First-principles data

Crystal, Space group, Functional, Density of states within about 0.2 eV of the Fermi level [states/eV per atom], Mean Fermi velocity [10⁵ m/s]
hexagonal PtGe, P63/mmc, DFT (r2SCAN), 0.406, 8.750